Simulation summary

Task: estimate the ωB97X-D3(BJ) result for gaseous Ga(GeH3)Cl2 (name: dichloro(germyl)gallium).
Answer: Ga-Ge distance 2.405 Å, Ga-Cl distance (center to ligand) 2.136 Å, Cl-Ga-Cl angle 113 degrees, smallest Cl-Ga-Ge angle 123 degrees and largest Cl-Ga-Ge angle 124 degrees